First-principles data

## tetragonal K2Zn(N3)4 [P-4]
r2SCAN results
formation energy from the elements: 0.1 eV atom⁻¹

## orthorhombic InOF (indium oxyfluoride) [Fddd]
r2SCAN+rVV10 results
formation energy from the elements: -2.4 eV atom⁻¹

## monoclinic NbOI2 (niobium oxide diiodide) [C2]
r2SCAN+D4 results
formation energy from the elements: -1.5 eV atom⁻¹

## brucite magnesium hydroxide
r2SCAN results
formation energy from the elements: -1.9 eV atom⁻¹
experiment: formation enthalpy = -924.5 kJ/mol, or -1.9164 eV/atom (brucite, 298 K, calorimetry)